| Crystal | Space group | Theory | Formation energy [eV per atom] |
|---|---|---|---|
| Mn2(CO3)3 | P-1 | r²SCAN+U | -1.6 |
| TiRb2CsF7 | P4/mbm | r2SCAN | -3.4 |
| Cu2La3S6 | I4/mmm | r2SCAN | -1.7 |
| C19H15BrN2O | P-1 | r²SCAN+rVV10 | 0.0 |
| RhCaSr2Ba | P4/mmm | r2SCAN | -0.2 |
| Li4CoGeO6 | C2 | r²SCAN+U | -1.9 |
| InCa4Sb | P4/mmm | r2SCAN | -0.7 |
| ScRh2Si | I4/mmm | r2SCAN | -1.0 |
| Pd14SnTe | P4/mmm | r2SCAN | -0.2 |
| CuTl2I2F2 | P-1 | r²SCAN+U+rVV10 | -1.2 |
| Sn3PtY | I4mm | r2SCAN | -0.4 |
| SiCl4 (silicon(IV) chloride) | P2_1/c | r²SCAN+rVV10 | -1.5 |
| PuCsSiS4 | P-1 | r²SCAN+rVV10 | -1.6 |
| Ga2TeSeS | Cc | r²SCAN+rVV10 | -0.6 |
| BiCo2Ho5 | I4/mcm | r2SCAN | -0.3 |
| VCoB | Cmcm | r2SCAN | -0.5 |
| NbTiTe4 | P2/m | r²SCAN+rVV10 | -0.7 |
| Pb2In3RhLa3 | P-62m | r2SCAN | -0.8 |
| Zn3Au4Sr2Si | P-4m2 | r2SCAN | -0.5 |
| K4NaF6 | R-3c | r2SCAN | -2.6 |
| KCsSiTeSe2 | P-1 | r²SCAN+rVV10 | -1.0 |
| LaMgSi3 | Cmcm | r2SCAN | -0.4 |
| Ga3Ni2Sr3 | C2/m | r2SCAN | -0.4 |
| BiSnBa2As | P2_1/m | r²SCAN+rVV10 | -1.0 |
| Au3NbTi4 | P4/mmm | r2SCAN | -0.3 |
| CaTa2O6 | P42/mnm | r2SCAN | -3.2 |
| Tl3SmAc2Se6 | C2/m | r²SCAN+rVV10 | -1.6 |
| Sc3ZrC2Se2 | P3m1 | r2SCAN | -1.4 |
| YRh2Ga3 | P6/mmm | r2SCAN | -0.8 |
| Co9Cu3O16 | Cm | r²SCAN+U | -1.1 |
| WCs2F6 | P-3m1 | r²SCAN+U | -3.0 |
| LaSbO2Se | Cmcm | r2SCAN | -2.3 |